Formula & Space group & Functional & Bulk elastic modulus [GPa] \\
\hline
Cd$_{7}$MgS$_{6}$Se$_{2}$ & P3m1, no. 156 & SevenNet-0 (machine-learned potential) & 49 \\